- tetragonal SrTiO3 [I4/mcm], Mn on Ti's site, charge -1, spin 2, about C1 symmetry: DFT-HSE06 (remark: some of the distortion may be the host's own) net spin on all the Mn atoms 3.69 electrons, net spin on all the O atoms 0.22 electrons, net spin on all the Sr atoms 0.00 electrons, net spin on all the Ti atoms 0.09 electrons
- monoclinic zirconia, Mn<sub>Zr</sub>, charge -1, spin 2, about C1 symmetry: PBEsol on HSE06 geometries net spin on all the Mn atoms 3.67 electrons, net spin on all the O atoms 0.25 electrons, net spin on all the Zr atoms 0.08 electrons